First-principles data

PET-OMat-S (machine-learned potential) gives the (11-20) surface of Co2PtTe6 [P-31m] (13.4 Å film) a surface energy of 0.58 J m-2.
SevenNet-l3i5 (machine-learned potential) predicts that Pb2SnS2Se [P-3m1] (remark: without LO-TO splitting) has a top zone-centre optical mode of 242 cm-1.
HSE06 gives the (010) surface of MoAs2 [Cmc21] (11.7 Å film) a density of states within about 0.2 eV of the Fermi energy of 0.163 states/eV per atom.
r²SCAN+SOC predicts that Ga(Hg) in ordered Hg0.25Zn0.75Te [Pmn2_1] (1 out of 4) (remark: doubtful: it includes the strain energy of another functional's geometry) has a substitutional energy of 0.58 eV.
PBEsol predicts that Mn3ReO6(010) surface [P2_1/c] (d_slab = 10.5 Å) (remark: not the ground state; doubtful: the cell isn't fully relaxed) has an electron work function of 4.84 eV.
r2SCAN gives La(Ir)⁰ in LaIr2Al3 [Cmcm] (cell size N_atoms = 24) a mean outward relaxation of the nearest neighbours around the defect of 0.093 angstrom and a maximum displacement of a host atom from its unrelaxed position of 0.567 angstrom.
PBEsol predicts that Ga3SiCN3 [Pm] has a volume per atom of 11.0 Å^3/atom.
r²SCAN+SOC predicts that WRu5Al4 [P4/mmm] has a density of states within about 0.2 eV of the Fermi energy of 0.701 states/eV per atom.